We ran r2SCAN+U+rVV10 on Ag₅NiCl₁₂ (space group C2/m) and found that its mean Bader charge (Ag) is 0.84 e, its mean Bader charge (Ni) is 1.17 e and its mean Bader charge (Cl) is -0.45 e.

When TlAgMgF6 (space group P42nm) is calculated with DFT (r2SCAN), the mean Bader charge (Tl) is 1.95 e, the mean Bader charge (Ag) is 0.82 e, the mean Bader charge (Mg) is 1.80 e and the mean Bader charge (F) is -0.76 e.

We ran r2SCAN+rVV10 on ordered HgBr₀.₅Cl₀.₅ (space group I4mm) and found that its mean Bader charge (Hg) is 0.49 e, its mean Bader charge (Br) is -0.43 e and its mean Bader charge (Cl) is -0.55 e.

We ran DFT (r2SCAN) on ordered Y₃PSe₀.₅S₁.₅ (space group C2/m) and found that its mean Bader charge (Y) is 1.77 e, its mean Bader charge (P) is -2.08 e, its mean Bader charge (Se) is -1.54 e and its mean Bader charge (S) is -1.64 e.

We ran DFT (r2SCAN) on Zn(IO₃)₂ (space group P2₁) and found that its mean Bader charge (Zn) is 1.46 e, its mean Bader charge (I) is 2.72 e and its mean Bader charge (O) is -1.15 e.

When C₁₆H₂₀MnN₆O₈ (space group P1̄) is calculated with r2SCAN+rVV10, the mean Bader charge (Mn) is 1.55 e, the mean Bader charge (C) is 0.48 e, the mean Bader charge (O) is -1.27 e, the mean Bader charge (N) is -1.01 e and the mean Bader charge (H) is 0.35 e.

We ran DFT (r2SCAN) on ScFeRuP2 (space group I-4m2) and found that its mean Bader charge (Sc) is 1.63 e, its mean Bader charge (Fe) is 0.10 e, its mean Bader charge (Ru) is -0.45 e and its mean Bader charge (P) is -0.64 e.

When FeNi₂Ga₃ (space group P4/mmm) is calculated with DFT (r2SCAN), the mean Bader charge (Fe) is 0.08 e, the mean Bader charge (Ni) is -0.36 e and the mean Bader charge (Ga) is 0.21 e.

We ran DFT (r2SCAN) on Y₄PS₂ (space group C2/m) and found that its mean Bader charge (Y) is 1.44 e, its mean Bader charge (P) is -2.38 e and its mean Bader charge (S) is -1.70 e.

When Mn₉Fe₄Ga₁₁ (space group Cmmm) is calculated with DFT (r2SCAN), the mean Bader charge (Mn) is 0.35 e, the mean Bader charge (Fe) is -0.03 e and the mean Bader charge (Ga) is -0.27 e.

We ran DFT (r2SCAN) on K2U3Te4O18 (space group P-1) and found that its mean Bader charge (K) is 0.89 e, its mean Bader charge (U) is 3.06 e, its mean Bader charge (Te) is 2.43 e and its mean Bader charge (O) is -1.15 e.

When TiTaFe2 (space group P4/mmm) is calculated with DFT (r2SCAN), the mean Bader charge (Ti) is 1.30 e, the mean Bader charge (Ta) is 0.75 e and the mean Bader charge (Fe) is -1.02 e.

We ran DFT (r2SCAN) on Sr₈InAl₂ (space group Immm) and found that its mean Bader charge (Sr) is 1.08 e, its mean Bader charge (In) is -2.83 e and its mean Bader charge (Al) is -2.89 e.

When Sr₄LaCo₅O₁₅ (space group C2) is calculated with r2SCAN+U, the mean Bader charge (Sr) is 1.64 e, the mean Bader charge (La) is 2.19 e, the mean Bader charge (Co) is 1.74 e and the mean Bader charge (O) is -1.16 e.

We ran DFT (r2SCAN) on NbWIr₂ (space group Pmmm) and found that its mean Bader charge (Nb) is 1.27 e, its mean Bader charge (W) is 0.84 e and its mean Bader charge (Ir) is -1.05 e.

When La12Ni5In (space group Immm) is calculated with DFT (r2SCAN), the mean Bader charge (La) is 0.78 e, the mean Bader charge (Ni) is -1.50 e and the mean Bader charge (In) is -1.86 e.

We ran r2SCAN+rVV10 on Cs2Cd3Te4 (space group Ibam) and found that its mean Bader charge (Cs) is 0.79 e, its mean Bader charge (Cd) is 0.58 e and its mean Bader charge (Te) is -0.83 e.

We ran DFT (r2SCAN) on Cr₃RuRh₂ (space group P4/mmm) and found that its mean Bader charge (Cr) is 0.78 e, its mean Bader charge (Ru) is -0.73 e and its mean Bader charge (Rh) is -0.80 e.

We ran DFT (r2SCAN) on Ba2Mg6Ag3 (space group P-62m) and found that its mean Bader charge (Ba) is 1.19 e, its mean Bader charge (Mg) is 0.73 e and its mean Bader charge (Ag) is -2.25 e.

We ran r2SCAN+rVV10 on TlAgUS₃ (space group Cmcm) and found that its mean Bader charge (Tl) is 0.65 e, its mean Bader charge (Ag) is 0.30 e, its mean Bader charge (U) is 2.09 e and its mean Bader charge (S) is -1.01 e.

When Y2Ag3BiS6 (space group C2/m) is calculated with DFT (r2SCAN), the mean Bader charge (Ag) is 0.50 e, the mean Bader charge (Y) is 2.03 e, the mean Bader charge (Bi) is 1.35 e and the mean Bader charge (S) is -1.15 e.

We ran DFT (r2SCAN) on Ti₄Sb (space group Imma) and found that its mean Bader charge (Ti) is 0.44 e and its mean Bader charge (Sb) is -1.77 e.

When NaW₂O₂F₉ (space group P2/c) is calculated with r2SCAN+rVV10, the mean Bader charge (Na) is 0.92 e, the mean Bader charge (W) is 3.30 e, the mean Bader charge (O) is -0.79 e and the mean Bader charge (F) is -0.66 e.

When Cs2Ca(TeO3)2 (space group R-3m) is calculated with DFT (r2SCAN), the mean Bader charge (Cs) is 0.87 e, the mean Bader charge (Ca) is 1.63 e, the mean Bader charge (Te) is 2.16 e and the mean Bader charge (O) is -1.28 e.